DFT results

1. VWO4 (Pmn21): GGA-PBE enthalpy of formation -2.15 eV atom⁻¹
2. Ga2NP (Pm): r²SCAN average volume per atom 15.8 Å3/atom